First-principles data

Formula  Symmetry  Case  Functional  Remark  Theoretical E_gap [eV]
tetragonal CdHg₃Te₄  I-42m  3 GPa  r2SCAN meta-GGA  doubtful: the gap is so narrow that the bands may be crossed or inverted  0.07
rhombohedral Ge₄STe₃  R-3m  -  r2SCAN meta-GGA  -  0.15